crystal & system & theory & remark & molar fraction at a saturation vapour pressure of 1 Torr \\
\hline
gaseous Ga2(C5H9O2)2(C4H9)4 in the saturated vapor over solid Ga2(C5H9O2)2(C4H9)4 (C5H9O2 has SMILES [O-]CC1CCCO1, C4H9 has SMILES [CH2-]C(C)C) & molecular lattice, sp. gr. P-1, primitive-cell Z = 1, hypothetical packing borrowed from the Al congener & rev-vdW-DF2 & this method missed its lab check on differences between like compounds; melting and decomposition are ignored; this method overstates metal-organics' vapor pressures, on average over tenfold; this functional's sublimation energies depend on the pseudopotentials & 0.93 \\
gaseous HfC17H35NO5 in the saturated vapor over solid Hf2(C8H14NO2)2(OiPr)6 (C8H14NO2 has SMILES COCCN=C(C)C=C(C)[O-]) & molecular lattice, sp. gr. P-1, primitive-cell Z = 1, hypothetical packing borrowed from the Zr congener & PBE0-D4//rev-vdW-DF2 & the same calculation in rev-vdW-DF2 missed its lab check on differences between like compounds; melting and decomposition are ignored; this method overstates metal-organics' vapor pressures, on average over tenfold & 0.66 \\
gaseous Zr2(C8H13O3)2(OiPr)6 in the saturated vapor over solid Zr2(C8H13O3)2(OiPr)6 (C8H13O3 has SMILES CC([O-])=CC(=O)OC(C)(C)C) & molecular crystal, space group P-1, 2 formula units per primitive cell & rev-vdW-DF2 & this method missed its lab check on differences between like compounds; melting and decomposition are ignored; this method overstates metal-organics' vapor pressures, on average over tenfold; a very soft mode may overstate the entropy and pressure; this functional's sublimation energies depend on the pseudopotentials & 0.17 \\
gaseous MoC4F6O4 in the saturated vapor over solid Mo2(O2CCF3)4 & molecular solid, P-1, 1 f.u. per primitive cell & rev-vdW-DF2 & this method missed its lab check on differences between like compounds; melting and decomposition are ignored; this method overstates metal-organics' vapor pressures, on average over tenfold; a very soft mode may overstate the entropy and pressure; this functional's sublimation energies depend on the pseudopotentials & 2.6e-41 \\